free-standing La2O3 (0001) thin film of 6 cation layers (hexagonal, P-3m1), 2×2 surface cell of 53 Å² with 1 Sc on La sites in the second cation layer from the surface, unterminated, Miller indices referred to a 3.9 × 3.9 × 6.1 Å cell | r2SCAN+rVV10 (remark: not checked against measurements) | solution energy (taking up bixbyite Sc2O3 and giving off hexagonal La2O3) 0.910 eV per Sc | change in vacuum-level discontinuity on dopant incorporation (surface near the dopants minus remote surface) 0.14 eV
free-standing wz-AlN(0001) (bulk space group P6_3mc, thickness of 7 cation layers), 2×2 cell, 3 OH⁻ on the positive face and 3 H⁺ on the negative face, 1 Sc substituting Al per 33 Å² cell, dopants in the outermost cation layer of the positive face | PBEsol on r2SCAN+rVV10 geometries (remark: not checked against measurements; includes a lasting rearrangement of the host) | solution energy (taking up rock-salt ScN and giving off wurtzite AlN) -0.237 eV per Sc